According to PBE, CoPtAl₂ (space group Fm3̄m) (constrained to the CoNiAl₂ lattice) has a mean distance to the nearest neighbour of 2.493 Å and a mean distance from the Pt site to its 8 nearest neighbours of 2.493 Å. According to PBE, TiNbMo₂ (space group Imm2) (-0.75% biaxial strain parallel to (001)) has a longest distance from Ti to its first shell of neighbours of 3.190 Å and a strain normal to the (001) plane of 0.769 %.